Calculated properties

cubic Mn3GaB in Pm-3m
functional: r²SCAN
mean atomic volume: 13.2 Å³ per atom

triclinic Bi8In3RuTa3WO28 in P1
functional: HSE
mean atomic volume: 14.3 Å³ per atom